Density, by material and method

Bi4TeS2 (R-3m)
- calculated, r²SCAN+rVV10: 8.04 g/cm³
- calculated, r²SCAN+D4: 7.97 g/cm³
- calculated, rev-vdW-DF2: 8.01 g/cm³
- lab: 8.18 g/cm³ (joséite, measured on natural mineral)
- lab: 8.23 g/cm³ (joséite)

BaSnS2 (P21/c)
- calculated, PBE: 4.37 g/cm³
- calculated, PBEsol: 4.749 g/cm³
- calculated, LDA: 4.907 g/cm³
- lab: 4.65 g/cm³ (monoclinic, calculated from X-ray cell)

PbSO3 (Pnma)
- calculated, PBEsol: 6.537 g/cm³
- calculated, r²SCAN+rVV10: 6.57 g/cm³
- calculated, r²SCAN: 6.43 g/cm³
- lab: 6.468 g/cm³

KH2AsO4 (I-42d)
- calculated, HSE06: 2.83 g/cm³
- calculated, r²SCAN: 2.92 g/cm³
- lab: 2.87 g/cm³ (single crystal)

tetragonal ZrH2
- calculated, r²SCAN: 5.64 g/cm³
- calculated, PBEsol: 5.781 g/cm³
- calculated, PBE: 5.615 g/cm³
- lab: 5.6 g/cm³ (298 K)
- lab: 5.61 g/cm³ (298 K)

BaY2F8 (C2/m)
- calculated, HSE06: 4.99 g/cm³
- calculated, r²SCAN+rVV10: 5.11 g/cm³
- calculated, r²SCAN: 5.04 g/cm³
- lab: 5 g/cm³
- lab: 4.97 g/cm³ (monoclinic, single crystal)
- lab: 5.08 g/cm³

monoclinic Li3In2(PO4)3
- calculated, r²SCAN: 3.8 g/cm³
- lab: 3.78 g/cm³ (β, monoclinic high-temperature modification, calculated from lattice parameters)

U2Co3Al (P63/mmc)
- calculated, PBE: 12.89 g/cm³
- calculated, r²SCAN: 12.91 g/cm³
- calculated, PBEsol: 13.46 g/cm³
- lab: 12.97 g/cm³ (MgZn2 type, X-ray density)